| crystal | space group | system | method | remark | result | measured |
|---|---|---|---|---|---|---|
| Co$_2$Ti$_3$W | P4/mmm, tetragonal | (110) surface plane, 8.6 Å slab | DFT-HSE06 | - | work function Φ 4.40 eV | - |
| GeHf$_2$ | I4/mcm, tetragonal | - | DFT-PBEsol | - | enthalpy of formation -0.72 eV per atom | - |
| MoSe$_4$Ta | Cm, monoclinic | 2D sheet, number of layers: 2 | HSE06+D3(BJ) | - | calculated E$_g$ (direct) 0.338 eV | - |
| Sb4SSe3Te2 | Cm | - | HSE06+D3 | - | length of lattice vector a 7.044 angstrom; lattice constant b 4.067 angstrom; cell length c 19.84 angstrom | - |
| CSn2Pb | Pmn21 | - | OFR2 | doubtful: it includes the strain energy of another functional's geometry | formation energy referenced to the Pmmn phases of CPb$_3$ and CSn$_3$ -13.35 meV per atom | - |
| 4H-ZnS | P63mc | Ru substituting for Zn (site 2 of 2), 1 in 16 | PET-OMat-S (machine-learned potential) | - | energy of substitution 3.29 eV | - |
| CuNi$_2$ | C2/c, monoclinic | - | DFT-HSE06 | - | density of electronic states g(E) within roughly 0.2 eV on either side of the Fermi level 0.316 states/eV per atom; spin polarisation near the Fermi level -26.46 %; largest local spin magnetic moment μ$_{spin}$ 0.911 μB | - |
| Fe3RuGa2 | P1 | - | PET-OMat-S (machine-learned potential) | - | modulus of rigidity (Hill average) 47.62 GPa; Young's modulus E in the Hill approximation 127.2 GPa; frequency of the highest optical mode at Γ in the computed cell 273.8 cm^-1; formation energy referenced to the Cmcm phases of Fe$_2$Ga and Ru$_2$Ga 25.64 meV per atom; Voigt-Reuss-Hill Poisson ratio ν$_{VRH}$ 0.336; polycrystalline longitudinal elastic wave velocity v$_l$ 4.710 km/s | - |
| Hf$_2$Se$_3$TaTe$_3$ | P3m1, trigonal | neutral Hf vacancy (next to 6 Te), 36-atom host supercell, chemical potentials taken from the elemental phases | TM | doubtful: it includes the strain energy of another functional's geometry | defect formation enthalpy ΔH$_f$ 4.37 eV | - |
| Al$_2$NbO$_8$Ta | Cm, monoclinic | - | DFT-HSE06 | - | length of lattice vector a 12.12 angstrom; lattice constant b 3.771 angstrom; cell length c 6.447 angstrom | - |
| CsPo | P63/mmc | - | PBEsol+D3 | - | modulus of rigidity (Hill average) 7.02 GPa; Young's modulus E in the Hill approximation 18.23 GPa; elastic stiffness coefficient c$_{11}$ 21.61 GPa; elastic stiffness coefficient c$_{12}$ 14.08 GPa; elastic stiffness coefficient c$_{13}$ 2.22 GPa; elastic stiffness coefficient c$_{33}$ 61.29 GPa | - |
| S$_2$SeTeZn$_4$ | P3m1, trigonal | neutral S vacancy (site 1 of 4), 48-atom host supercell, chemical potentials taken from the elemental phases | SevenNet-l3i5 (machine-learned potential) | - | defect formation enthalpy ΔH$_f$ 3.22 eV | - |
| S$_8$SnTaW$_2$ | Cm, monoclinic | - | rVV10 | - | mean atomic volume 20.3 Å3/atom | - |
| NbTaW$_2$ | P4/mmm, tetragonal | - | DFT-HSE06 | - | calculated band gap 0.00 eV | - |
| GeO | Pca2$_1$, orthorhombic | 2D sheet, number of layers: 2 | DFT-PBEsol | - | conduction band minimum below the vacuum level 3.04 eV | - |
| Cu$_9$NiPt$_2$ | P-3m1, trigonal | (0001) surface plane, 6.3 Å slab | DFT-HSE06 | doubtful | work function Φ 4.84 eV | - |
| Mn2GeSe4 | I-42m | (101) surface, 5.1 Å film | DFT (LDA) | not the ground state | calculated band gap 0.24 eV | - |
| As$_4$CuGe$_3$ | Pmn2$_1$, orthorhombic | Sb substitutional on As (site 1 of 3), site fraction 1/16 | DFT-HSE06 | - | energy of substitution 0.38 eV | - |
| CoMo$_2$Ni | P4/mmm, tetragonal | - | DFT-r2SCAN | - | density of electronic states g(E) within roughly 0.4 eV on either side of the Fermi level 0.740 states/eV per atom; spin polarisation near the Fermi level 15.07 %; largest local spin magnetic moment μ$_{spin}$ 1.256 μB | - |
| MgB7 | C2/m | O substituting for B (site 1 of 5), 1 in 56 | DFT-r2SCAN | - | energy of substitution 1.44 eV | - |
| Ag$_4$Rb$_2$S$_3$ | C2/m, monoclinic | As substitutional on S (site 2 of 3), site fraction 1/12 | MS0 | doubtful: it includes the strain energy of another functional's geometry | energy of substitution 1.43 eV | - |
| HfTaSi | P4/nmm | (100) surface, 5.7 Å film | PET-MAD-S 1.6 (machine-learned potential) | - | specific surface energy 2.55 J/m^2 | - |
| Au$_3$Rh$_4$Y$_6$Zn$_3$ | Amm2, orthorhombic | - | DFT-r2SCAN | - | average distance from Zn to its 10 nearest neighbors 2.999 angstrom | - |
| MgPtIn | I4mm | (100) surface, 5.2 Å film | rev-vdW-DF2 | - | work function Φ 4.28 eV | - |
| La$_5$Ru$_2$Zn | Fmmm, orthorhombic | neutral N in an interstitial position, 32-atom host supercell, chemical potentials taken from the elemental phases | DFT-HSE06 | doubtful: it includes the strain energy of another functional's geometry | defect formation enthalpy ΔH$_f$ -1.39 eV | - |
| C | Fd-3m, cubic | substitutional Se atom, site fraction 1/54 | DSH | doubtful: the moment doesn't fit the electron count, so bands are partly filled on this k-mesh | calculated largest eigenvalue gap in the neighborhood of the Fermi level 4.107 eV; calculated energy gap between occupied and unoccupied states 0.000 eV; total magnetic moment per cell 0.750 μB; largest local spin magnetic moment μ$_{spin}$ 0.148 μB | undoped C (diamond, Fd-3m): band gap 5.4 eV (300 K) |
| AlMn$_3$V$_2$ | P4/mmm, tetragonal | Ti substitutional on Mn (next to 6 Mn and 8 V), site fraction 1/12 | DFT-r2SCAN | doubtful | density of electronic states g(E) within roughly 0.4 eV on either side of the Fermi level 0.640 states/eV per atom; spin polarisation near the Fermi level -29.04 %; total magnetic moment per cell 6.506 μB; largest local spin magnetic moment μ$_{spin}$ 2.251 μB | - |
| CaGa$_2$Pt | Cmcm, orthorhombic | (010) surface plane, 15.1 Å slab | DFT-HSE06 | doubtful: it includes the strain energy of another functional's geometry | specific surface energy 0.89 J/m^2 | - |
| Al$_2$InPSb$_2$ | Imm2, orthorhombic | - | DFT-r2SCAN | - | bulk elastic modulus 60 GPa | - |
| Cu$_2$GeTe$_4$Zn | C2, monoclinic | - | DFT-PBEsol | - | mean atomic volume 26.7 Å3/atom | - |
| Ge$_3$Si | P2$_1$/m, monoclinic | (110) surface plane, 10.1 Å slab, dangling bonds saturated with H | sX-LDA | - | calculated band gap 1.44 eV | - |
| Co$_2$Ge$_3$MoTi$_3$ | Amm2, orthorhombic | - | DFT-PBEsol | - | density of electronic states g(E) within roughly 0.4 eV on either side of the Fermi level 0.614 states/eV per atom | - |